- CaBi₃Ge₃As₅O₂₄ (No. 143): HSE06 computed direct band gap 4.09 eV
- Mg₄P₆N₁₂Te (No. 217): HSE06 computed direct band gap 6.11 eV
- W₂Se₇ (No. 143): HSE06+D3 computed direct band gap 1.77 eV, computed Eg^SOC 1.59 eV, density 7.86 g cm⁻³, signed distance to the hull of all other phases (positive above) 82 meV atom⁻¹
- barium selenite (No. 161): r²SCAN computed direct band gap 4.03 eV
- ZnBe₂O₃ (No. 36): r²SCAN computed direct band gap 4.58 eV
- trifluorosulfonium tetrafluoroborate (No. 198): HSE06 computed direct band gap 7.73 eV
- CoAl3O6 (R3): HSE06 computed direct band gap 4.84 eV
- Al₂Ta₆O₁₁ (No. 164): HSE06 computed direct band gap 2.04 eV
- scandium oxyfluoride (No. 29): HSE06 computed direct band gap 6.45 eV
- Ga₃GeSbAs₂ (No. 44): HSE06 computed direct band gap 0.66 eV
- TlPF6 (P63/mmc): HSE06 computed direct band gap 7.47 eV, computed Eg^SOC 6.74 eV
- TlAlGeSiO6 (I41/a): HSE06 computed direct band gap 5.87 eV
- K4AuI3 (Cmmm): HSE06 computed direct band gap 3.69 eV
- TlBaGaTe5 (I4/mcm): HSE06 computed direct band gap 0.24 eV, computed Eg^SOC 0.00 eV
- Tb₂OBr₃ (No. 12): HSE06 (remark: 4f levels left out) computed direct band gap 1.58 eV, computed Eg^SOC 1.48 eV
- wurtzite beryllium selenide (No. 186): HSE06 computed direct band gap 5.01 eV, computed Eg^SOC 3.93 eV; vs experimental value: BeSe (F-43m): band gap = 4.0 eV; BeSe (zincblende, F-43m): smallest direct gap = 5.5 eV (direct gap at zone centre)
- ordered Mg₀.₂₅Cd₀.₇₅Te₂ (No. 148): HSE06 computed direct band gap 1.42 eV
- α-manganese sulfate: r²SCAN+U computed direct band gap 5.03 eV
- AgBS₂ (No. 122): HSE06 computed direct band gap 3.14 eV
- ordered Hg₀.₅Zn₀.₅BeTe₂ (No. 25): r²SCAN+rVV10 computed direct band gap 1.54 eV
- π-tin monosulfide (No. 198), spin polarization neglected: r²SCANh computed direct band gap 2.16 eV, density 4.78 g cm⁻³; vs experimental value: SnS (cubic, P213): optical gap = 1.51 eV (film, Cu-doped, chemical bath deposited); SnS (herzenbergite, Pnma): density = 5.2 g/cm³ (from X-ray cell)
- La₃Ti₂Ge₄N₁₁ (No. 75): r²SCAN computed direct band gap 2.75 eV
- AgIn₂AsTe₂ (No. 119): HSE06 computed direct band gap 0.52 eV, computed Eg^SOC 0.32 eV
- SrLaAuTe₃ (No. 62): HSE06 computed direct band gap 1.44 eV
- Ti₃TaFe₂NiIrAs₄ (No. 3): HSE06 computed direct band gap 1.70 eV
- HgTi₂O₅ (No. 2): r²SCANh computed direct band gap 4.48 eV, computed Eg^SOC 4.36 eV, density 4.74 g cm⁻³, signed distance to the hull of all other phases (positive above) 61 meV atom⁻¹
- Ca₂InGa₂GeSi₂O₁₂F (No. 11): HSE06 computed direct band gap 4.30 eV
- TlGeTaO5 (Pnma): HSE06 computed direct band gap 4.30 eV, computed Eg^SOC 4.01 eV
- MgB₂C₂ (No. 64): HSE06 computed direct band gap 2.00 eV
- CsK₂Ag₃P₂ (No. 166): HSE06 computed direct band gap 1.61 eV, computed Eg^SOC 1.58 eV
- NaBaH₂F (No. 62): HSE06 computed direct band gap 4.14 eV
- CuZn2Te2I (P3m1): HSEsol computed direct band gap 2.20 eV, density 5.75 g cm⁻³, signed distance to the hull of all other phases (positive above) 15 meV atom⁻¹